DFT results

crystal  space group  system  method  remark  elastic Debye temperature [K]
GaB4AsSb4  Cm  -  MACE-MPA-0 (machine-learned potential)  -  325.6
orthorhombic Ti$_2$Cu$_7$  Fmmm, No. 69  in the unit cell of Ti$_2$Co$_7$  r2SCAN  -  380.2
rhombohedral CdSc$_2$SnO$_6$  R3, No. 146  in the unit cell of MgSc$_2$SnO$_6$  PBEsol  -  488.1
VNiBi  P63/mmc  -  SevenNet-0 (machine-learned potential)  not the ground state  156.4
tetragonal ScPtCu$_2$  P4/mmm, No. 123  -  r2SCAN  -  266.8
HgCu5  Amm2  -  PET-MAD-S 1.6 (machine-learned potential)  -  228.6
rhombohedral Mg$_2$LuSbO$_6$  R3, No. 146  -  PBEsol  -  534.6
rhombohedral CsCdP$_3$O$_6$  R3, No. 146  -  PBEsol  -  294.6
Cr2Fe  Cmcm  -  MEAM (force field)  -  520.3
YNi3B2  P6/mmm  on the lattice of YRh3B2  r2SCAN  -  428.5
Zr2WTi2C5  R-3m  R-3m order with 25% unlike pairs  PBEsol  -  734.6
Rb2CdSnTe4  I-42m  -  PBEsol  -  134.4